Computed values

WLa2CaO7 (space group P21/c) by r2SCAN+rVV10 -> net spin moment 0.00 μB per atom
Ir2Ca3O9 (space group R-3c) by r2SCAN -> net spin moment 0.00 μB per atom
Ni5Co6 (space group P-1) by r2SCAN -> density ρ 9.20 g/cm^3, formation energy ΔEcp relative to the most competing phases 31 meV per atom, E_coh per atom 4.69 eV per atom, density of states at the Fermi level 0.84 per eV per atom
PbBi8Ge7Se20 (space group P3m1) by r2SCAN+rVV10 -> formation energy -0.34 eV per atom
(112)-oriented AlMn6Si surface (space group C2/m) by r2SCAN -> surface energy σ 1.66 J/m2
Li4Ni3V2Sb3O16 (space group Cm) by r2SCAN+U -> formation energy -1.88 eV per atom
Al4Fe3Mn2 (space group P-31m), treated as non-magnetic by r2SCAN -> cell volume per atom 11.5 Å3/atom
Zr3SnO7 (space group P21) by r2SCAN -> G-modulus 51 GPa, Young's modulus 137 GPa